We ran DFT (PBEsol) on monoclinic Sn4GeS3Te2 (space group Cm) (+4.5% uniaxial strain along [010], other dimensions held) and found that its mean NN distance is 2.812 Å, its d_min(Te–first shell) is 2.876 Å and its largest Te–ligand distance in the first coordination shell is 3.253 Å.
When rhombohedral HfSiC2 (space group R3m) (-2% biaxial strain in the (0001) plane) is calculated with HSE06@PBE, the theoretical E_gap is 1.98 eV.
We ran DFT (PBEsol) on In2AlN3 (space group I-4m2) and found that its calculated density is 6.062 g/cm^3, its mean NN distance is 2.037 Å, its lattice parameter along the a axis is 3.371 Å, its unit-cell edge length c is 14.40 Å and its In-site bond length averaged over the 4 nearest neighbours is 2.144 Å.
We ran DFT (PBEsol) on pyrochlore Y2Hf2O7 (space group Fd-3m) (at 4 GPa) and found that its average volume per atom is 12.5 Å^3/atom.